| compound | space group | system | functional | remark | result |
|---|---|---|---|---|---|
| an adlayer of CO on Al-terminated θ-CuAl2(001) | - | 1.46 nm² cell | r2SCAN+rVV10//rev-vdW-DF2 | not checked against measurements; the surface itself rearranges; at best metastable in rev-vdW-DF2; may be too high, as it was run without spin | average binding energy per adsorbate at 11.6 per nm², with negative meaning bound -1.00 eV |
| gaseous PbCl2 | - | name: lead dichloride | ωB97X-D3(BJ) | - | central atom–ligand distance d(Pb–Cl) 2.438 Å; θ(Cl–Pb–Cl) 98 deg |
| silanol-terminated SiO2 (α-cristobalite, (101) face) with 4.9 single ≡Si–OH sites per nm² | - | surface Si atom (bonded to 3 O, and to S of the adsorbate; 1.4 Å below the adsorbate-free surface's top heavy atom) beside reacted atomic S (turned into HOS (with OH from the slab, on Si)), coverage 0.61 × 10¹⁴ cm⁻² | r2SCAN+rVV10 | other products may be lower | Si-O bond length (min) 1.61 Å; distance from Si to its farthest bonded O neighbor 1.63 Å; r(Si_surf–S_ads) 2.13 Å |
| surface reaction C5H5* + O* → cyclo[CCHCHCHCH]* + OH* over W(110) | - | - | harmonic transition-state theory on optB88-vdW//rev-vdW-DF2 | the same calculation in rev-vdW-DF2 missed its lab check on barriers | common logarithm of the rate constant of the forward reaction in s⁻¹ per site, at 200 °C and unit coverages -1.6; common logarithm of the rate constant of the forward reaction in s⁻¹ per site, at 300 °C and unit coverages 1.0; common logarithm of the rate constant of the forward reaction in s⁻¹ per site, at 400 °C and unit coverages 2.8; log10 of the backward rate constant in site⁻¹ s⁻¹ at 300 °C and unit coverages 9.9 |
| gas-phase dissociative electron attachment e⁻ + ZrF4(py) → ZrF3(py)⁻ (rearranged) + F | - | py: pyridine | ωB97M-V//ωB97X-D3(BJ) | not checked against measurements | 0 K thermochemical limit for the reaction 4.95 eV |
| [MoO3(H2SiO4)]2− in water | - | tetrahedral, singlet, ligand bound by 1 O, protonated at O ×2; ligand, in any protonation state: silicate | B3LYP-D4/C-PCM with no outer waters | - | harmonic wavenumber of the highest-frequency mode 3824 cm⁻¹ |
| NH3-assisted H2O2 oxidation of the Si-Si bond of the Si model cluster Si(OH)3-SiH3 in aqueous solution | - | microsolvated by 3 additional waters, 1 M etchant with its components preassociated, oxidation via a stepwise route | r2SCAN-D4/SMD//B3LYP-D4 | this method missed its lab check | ΔG‡ at 25 °C (maximum rise in G from the reactants or any prior minimum) 41.0 kJ mol⁻¹; log10 of the pseudo-first-order Eyring rate constant per bond in s⁻¹ at 25 °C and 1 mol/L preassociated etchant 5.6 |
| TiSi2 (titanium disilicide) | No. 63 | stoichiometric composition | PBEsol + transition-state theory with r2SCAN vibrations | the same calculation in r2SCAN missed its lab check on diffusion in compounds; leaves out a mechanism that could be faster; a lower path may exist | E_a of the net-transport (non-tracer) diffusivity of Si along a at 300 °C 1.73 eV; lg D of Si parallel to a at 100 °C, mass-transport diffusivity rather than tracer diffusivity, D in cm² s⁻¹ -24.6; lg D of Si parallel to a at 300 °C, mass-transport diffusivity rather than tracer diffusivity, D in cm² s⁻¹ -16.5; lg D of Si parallel to a at 400 °C, mass-transport diffusivity rather than tracer diffusivity, D in cm² s⁻¹ -14.3 |